Simulation summary

r2SCAN+SOC predicts that Ta2Rh3 [Fdd2] has a density of states N(E) averaged over approximately E_F ± 0.2 eV of 0.645 states/eV per atom.
HSE06 gives the (110) surface of VWGe4 [P4/mmm] (6.9 Å film) a density of states N(E) averaged over approximately E_F ± 0.2 eV of 0.360 states/eV per atom, a DOS spin polarization near E_F of 7.99 % and a maximum site-projected spin moment of 2.603 Bohr magnetons.
HSE06 gives MoCr4 [I4/m] a density of states N(E) averaged over approximately E_F ± 0.2 eV of 0.445 states/eV per atom.
PBEsol gives the (110) surface of Pd2In [C2/m] (7.4 Å film) a density of states N(E) averaged over approximately E_F ± 0.2 eV of 0.504 states/eV per atom.
PBEsol predicts that the (010) surface of W4Mo4Cr [Fmmm] (9.3 Å film) (remark: doubtful) has a density of states N(E) averaged over approximately E_F ± 0.2 eV of 0.686 states/eV per atom.
r²SCAN gives the (110) face of HfTiCu [I4mm] (t_film = 8.6 Å) a density of states N(E) averaged over approximately E_F ± 0.2 eV of 1.213 states/eV per atom.
r²SCAN gives the (100) face of ordered ZrIn0.5Al0.5 [I-4m2] (t_film = 6.2 Å) a density of states N(E) averaged over approximately E_F ± 0.2 eV of 0.934 states/eV per atom.
LDA gives the (110) face of Pb6S5 [C2/m] (t_film = 17.6 Å) a density of states N(E) averaged over approximately E_F ± 0.2 eV of 0.268 states/eV per atom.
SG4 predicts that the (110) surface of CaLaZn [I4mm] (10.2 Å film) has a density of states N(E) averaged over approximately E_F ± 0.2 eV of 1.187 states/eV per atom.
optPBE-vdW predicts that FePt2Ni6 [C2/m] has a density of states N(E) averaged over approximately E_F ± 0.2 eV of 1.193 states/eV per atom, a DOS spin polarization near E_F of -53.27 % and a maximum site-projected spin moment of 2.831 Bohr magnetons.
LDA predicts that the (001) face of Hf2NiGe2 [C2/m] (t_film = 8.5 Å) has a density of states N(E) averaged over approximately E_F ± 0.2 eV of 0.977 states/eV per atom.
v2-sregTM predicts that a slab cut parallel to the (001) plane of Hf2PtAu (~13 Å thick, indexed on the ordered crystal's axes) has a density of states N(E) averaged over approximately E_F ± 0.2 eV of 0.676 states/eV per atom.
optB88-vdW gives the (110) face of Cs2TcBr6 [Fm-3m] (t_film = 3.7 Å) a density of states N(E) averaged over approximately E_F ± 0.2 eV of 1.799 states/eV per atom.
r²SCAN gives the (11-20) face of YScPd2Ga2 [P-3m1] (t_film = 6.6 Å) a density of states N(E) averaged over approximately E_F ± 0.2 eV of 0.920 states/eV per atom.
BEEF-vdW gives ZrIrNiAl [F-43m] a density of states N(E) averaged over approximately E_F ± 0.2 eV of 0.669 states/eV per atom and a ⟨v_F⟩ of 3.864 10⁵ m/s.
HSE06 predicts that Pu2Ni2Sn [P4/mbm] (remark: not the ground state) has a density of states N(E) averaged over approximately E_F ± 0.2 eV of 0.500 states/eV per atom, a DOS spin polarization near E_F of 39.70 % and a maximum site-projected spin moment of 4.707 Bohr magnetons.